{"compound": "H-covered AlN(000-1)", "system": "reaction Zn(C2H5)2(g) + H* → ZnC2H5* + C2H6(g) (exchange with a surface group; the molecule's C atom bonds to the surface group's H atom, and the rest of the molecule stays on the surface) at a surface N atom, one top atom in four left bare, the rest capped with H, 1.00 nm² cell", "method": "HSE06-D3(BJ)//r2SCAN+rVV10", "remark": "its k-points omit Γ, so the gap may be too wide", "calculated gap of the thin slab with its surface states (before the step) [eV]": 4.03, "highest occupied level of the slab (before the step, relative to vacuum) [eV]": -4.77, "lowest unoccupied level of the slab (before the step, relative to vacuum) [eV]": -0.75, "calculated gap of the thin slab with its surface states (at the transition state) [eV]": 4.20, "calculated gap of the thin slab with its surface states (after the step, with any gaseous product gone) [eV]": 4.22, "highest occupied level of the slab (after the step, with any gaseous product gone, relative to vacuum) [eV]": -5.23}
{"compound": "a-Si3N4 slab carrying 4.3 F and 4.3 NH per nm² of surface", "system": "etch step (*N)2(*NH)SiF + HF(g) + HF(g) → (*N)(*NH)SiF2 + *NH + HF(g) (HF breaking the Si-N back bond (to *N), with a second HF as the proton's relay), Si site with initial bond lengths Si-F 1.59 Å and Si-N 1.69, 1.80, 1.84 Å, breaking the 1.80 Å bond, 1.16 nm² cell", "method": "HSE06-D3(BJ)//r2SCAN+rVV10", "remark": "a ligand bridges two atoms, which the equation doesn't show; its edge-sharing tetrahedra may be unusually reactive; one patch of a glass that a learned potential made; one site of one small amorphous model; the surface is metastable, as it has a lower form", "calculated gap of the thin slab with its surface states (after the step, with any gaseous product gone) [eV]": 5.12, "highest occupied level of the slab (after the step, with any gaseous product gone, relative to vacuum) [eV]": -7.03, "lowest unoccupied level of the slab (after the step, with any gaseous product gone, relative to vacuum) [eV]": -1.90}
{"compound": "Ge(110) with a single hydrogen atom chemisorbed on each first-layer germanium atom", "system": "etch step (*Ge)(*GeH)2GeI + HI(g) → (*GeH)2GeI2 + *GeH (HI breaking the Ge-Ge back bond), computational cell spanning 1.36 nm² in the surface plane", "method": "HSE06-D3(BJ)//r2SCAN+rVV10", "remark": "its k-points omit Γ, so the gap may be too wide", "calculated gap of the thin slab with its surface states (before the step) [eV]": 2.41, "highest occupied level of the slab (before the step, relative to vacuum) [eV]": -5.37, "lowest unoccupied level of the slab (before the step, relative to vacuum) [eV]": -2.96}
{"compound": "a-SiO2 slab carrying 1.4 free OH per nm² of surface", "system": "etch step (*O)2SiF2 + HCl(g) → (*O)SiClF2 + *OH (HCl breaking the Si-O back bond; once the site has reacted with 1 HF), at the silicon atom that originally has 1.58 and 1.58 Å Si-F bonds and 1.59 and 1.61 Å Si-O bonds, losing the 1.59 Å bond, 1.45 nm² per cell", "method": "HSE06-D3(BJ)//r2SCAN+rVV10", "remark": "one patch of a glass that a learned potential made; one site of one small amorphous model; the surface is metastable, as it has a lower form", "calculated gap of the thin slab with its surface states (before the step) [eV]": 7.12, "highest occupied level of the slab (before the step, relative to vacuum) [eV]": -9.14, "lowest unoccupied level of the slab (before the step, relative to vacuum) [eV]": -2.01, "calculated gap of the thin slab with its surface states (with the products adsorbed) [eV]": 6.84}